compound & case & theory & remark & result \\
\hline
bulk BAs (F-43m) in which Mg substitutes for 6.25% of the B (N_Mg = 2.3×10²¹ cm⁻³) & periodically doped with neutral impurities, r2SCAN cell parameters from before doping, excluding SOC & HSE06 on r2SCAN geometries & not checked against measurements & hole Fermi energy (E$_{v}$ − E$_{F}$) with the acceptors replaced by host atoms and their holes compensated by jellium 0.612 eV \\
GaAlAs2 (P-4m2) with Mg on 6.25% of the Ga sites (6.8×10²⁰ cm⁻³) & ordered alloy, periodic array of neutral dopants, at the undoped r2SCAN lattice, no spin-orbit coupling & HSE06 on r2SCAN geometries & not checked against measurements & hole Fermi energy (E$_{v}$ − E$_{F}$) with the acceptors replaced by host atoms and their holes compensated by jellium 0.200 eV \\
ZnSe (F-43m) at a substitutional Na doping level of 6.9×10²⁰ cm⁻³ (Zn-site dopant fraction x = 3.12%) & periodically doped with neutral impurities, r2SCAN cell parameters from before doping, excluding SOC & r2SCAN meta-GGA & not checked against measurements & hole Fermi energy (E$_{v}$ − E$_{F}$) with the acceptors replaced by host atoms and their holes compensated by jellium 0.143 eV \\
InAlP$_{2}$:Cd (P-4m2, [Cd] = 3.4×10²⁰ cm⁻³, 3.12% of Al sites) & non-SOC calculation, ordered alloy host at its undoped r2SCAN lattice constants, periodic neutral impurity array & TASK on r2SCAN geometries & not checked against measurements & hole Fermi energy (E$_{v}$ − E$_{F}$) with the acceptors replaced by host atoms and their holes compensated by jellium 0.155 eV \\
bulk InAs (F-43m) in which Hg substitutes for 6.25% of the In (N_Hg = 1.1×10²¹ cm⁻³) & periodic dopant array, charge state q = 0, cell fixed to the undoped r2SCAN+rVV10 lattice, no SOC & r2SCAN meta-GGA & not checked against measurements & Fermi level position below the VBM in a rigid-band model of the undoped host with the same number of holes 0.282 eV; rigid-band DOS at E$_{F}$ of the host at the same p-type carrier concentration 6.3e+21 per eV per cm³ \\
2H-MoTe2 (P63/mmc) with As on 1% of the Te sites (2.6×10²⁰ cm⁻³) & bulk layered crystal, periodic array of neutral dopants, at the undoped r2SCAN+rVV10 lattice, no spin-orbit coupling & r2SCAN on r2SCAN+rVV10 geometries & not checked against measurements & Fermi level position below the VBM in a rigid-band model of the undoped host with the same number of holes 0.097 eV; rigid-band DOS at E$_{F}$ of the host at the same p-type carrier concentration 5.3e+21 per eV per cm³ \\
B-doped diamond (Fd-3m) with [B] = 1.4×10²¹ cm⁻³ (0.781 at.% on C sites) & periodically doped with neutral impurities, r2SCAN cell parameters from before doping, excluding SOC & r2SCAN meta-GGA & not checked against measurements & Fermi level position below the VBM in a rigid-band model of the undoped host with the same number of holes 0.342 eV; rigid-band DOS at E$_{F}$ of the host at the same p-type carrier concentration 6.2e+21 per eV per cm³ \\
HfS$_{2}$ (P-3m1) with 5.56% of the S sites occupied by N (1.7×10²¹ cm⁻³) & bulk layered material, ordered neutral dopants, lattice constants fixed at pristine r2SCAN+rVV10 values, SOC neglected & TASK on r2SCAN+rVV10 geometries & not checked against measurements & hole Fermi energy measured down from the top of the valence band 0.215 eV; distance of the Fermi level below the bottom of the conduction band 2.433 eV \\
GaP (F-43m) at a substitutional Si doping level of 7.7×10²⁰ cm⁻³ (P-site dopant fraction x = 3.12%) & periodically doped with neutral impurities, r2SCAN cell parameters from before doping, excluding SOC & HSE06 on r2SCAN geometries & not checked against measurements & hole Fermi energy (E$_{v}$ − E$_{F}$) with the acceptors replaced by host atoms and their holes compensated by jellium 0.223 eV \\
GaSb (F-43m) at a substitutional C doping level of 5.5×10²⁰ cm⁻³ (Sb-site dopant fraction x = 3.12%) & periodic dopant array, charge state q = 0, cell fixed to the undoped r2SCAN+rVV10 lattice, no SOC & r2SCAN meta-GGA & not checked against measurements & Fermi level position below the VBM in a rigid-band model of the undoped host with the same number of holes 0.254 eV; rigid-band DOS at E$_{F}$ of the host at the same p-type carrier concentration 3.4e+21 per eV per cm³ \\
CdTe (F-43m) at a substitutional Li doping level of 4.5×10²⁰ cm⁻³ (Cd-site dopant fraction x = 3.12%) & periodic dopant array, charge state q = 0, cell fixed to the undoped r2SCAN+rVV10 lattice, no SOC & r2SCAN meta-GGA & not checked against measurements & hole Fermi energy measured down from the top of the valence band 0.121 eV; distance of the Fermi level below the bottom of the conduction band 1.394 eV \\
CdTe (F-43m) with As on 1.56% of the Te sites (2.3×10²⁰ cm⁻³) & periodic array of neutral dopants, at the undoped r2SCAN+rVV10 lattice, no spin-orbit coupling & LAK on r2SCAN geometries & not checked against measurements & Fermi level position below the VBM in a rigid-band model of the undoped host with the same number of holes 0.080 eV; rigid-band DOS at E$_{F}$ of the host at the same p-type carrier concentration 4.3e+21 per eV per cm³ \\
BN in the cubic F-43m structure with 6.25% of the B atoms replaced by Be (5.3×10²¹ cm⁻³) & periodically doped with neutral impurities, r2SCAN cell parameters from before doping, excluding SOC & r2SCAN meta-GGA & not checked against measurements; the Fermi level is uncertain & hole Fermi energy measured down from the top of the valence band 0.438 eV; distance of the Fermi level below the bottom of the conduction band 5.438 eV \\
ZnTe (F-43m) at a substitutional Li doping level of 5.6×10²⁰ cm⁻³ (Zn-site dopant fraction x = 3.12%) & periodic dopant array, charge state q = 0, cell fixed to the undoped r2SCAN+rVV10 lattice, no SOC & LAK on r2SCAN geometries & not checked against measurements & Fermi level position below the VBM in a rigid-band model of the undoped host with the same number of holes 0.161 eV; rigid-band DOS at E$_{F}$ of the host at the same p-type carrier concentration 5.2e+21 per eV per cm³ \\
CdTe (F-43m) at a substitutional P doping level of 9.0×10²⁰ cm⁻³ (Te-site dopant fraction x = 6.25%) & periodic dopant array, charge state q = 0, cell fixed to the undoped r2SCAN+rVV10 lattice, no SOC & LAK on r2SCAN geometries & not checked against measurements & hole Fermi energy measured down from the top of the valence band 0.182 eV; distance of the Fermi level below the bottom of the conduction band 1.545 eV \\